DFT results

Within SevenNet-0 (machine-learned potential), Ge2Ir3PtSi2 (space group No. 38) is found to have a bulk modulus of 190 GPa.
Within PBEsol, PtTa (space group No. 123) is found to have a bulk modulus of 272 GPa.
Within PET-OMat-S (machine-learned potential), Ga2InSb3 (space group No. 44) is found to have a bulk modulus of 41 GPa.
ordered In1.5Ga1.5As2Bi (space group No. 156) was studied in PBEsol, where its bulk modulus equals 50 GPa.
Within EAM (force field), AgCu5 (space group No. 123) is found to have a bulk modulus of 109 GPa.
Within r2SCAN, BiCa2HgN (space group No. 123) is found to have a bulk modulus of 63 GPa.
Within PBEsol, Ag4Al2ScTi (space group No. 123) is found to have a bulk modulus of 119 GPa.
Within MACE-MPA-0 (machine-learned potential), NiO6SeSr (space group No. 149) is found to have a bulk modulus of 103 GPa.
AlC2Hf4Zn (space group No. 187) was studied in PBEsol, where its bulk modulus equals 138 GPa.
Al4CuPtRu2 (space group No. 21) was studied in PBEsol, where its bulk modulus equals 189 GPa.
sodium hexafluorostannate (space group No. 162) was studied in PET-MAD-S 1.6 (machine-learned potential), where its bulk modulus equals 49 GPa.
Within SevenNet-0 (machine-learned potential), NO3Y4 (space group No. 221) is found to have a bulk modulus of 155 GPa.